First-principles data

[r²SCAN molecular dynamics] rearranged amorphous Al2O3 with OH, then modified by adding 3.6 HCl per nm², recoil ejection of Cl from the surface, kick along the outward normal to the Cl atom, which has no covalent bonds to the surface and is outermost, 1.11 nm² cell at 0 K (remark: not checked against measurements; a learned potential made the glass): outward kinetic energy of escaped chlorine (estimated, 6.957 eV recoil) = 0.37 eV, outward kinetic energy of escaped chlorine (estimated, 7.98 eV recoil) = 1.51 eV